DFT results

Neutral antisite arsenic on the gallium sublattice (site 2 of 6) in AlAs₃Ga₆P₄ (space group Imm2) (28-atom supercell, referenced to the pure elements) was studied in AM05 (remark: doubtful: it includes the strain energy of another functional's geometry), where its energy of formation equals 2.3 eV. Within DFT (r2SCAN), a neutral barium vacancy in AuBa₂F₂Te₂ (space group P4̄m2) (28-atom supercell, referenced to the pure elements) is found to have an energy of formation of 6.1 eV. A neutral gallium vacancy (site 1 of 3) in Al₂Ga₃In₃Sb₈ (space group Cm) (48-atom supercell, referenced to the pure elements) was studied in hybrid DFT (HSE06) (remark: doubtful: it includes the strain energy of another functional's geometry), where its energy of formation equals 2.7 eV. Neutral interstitial hydrogen in cupric oxide (space group I4/m) (32-atom host supercell, O-rich regime) was studied in r2SCAN-L (remark: doubtful: it includes the strain energy of another functional's geometry), where its energy of formation equals 0.0 eV.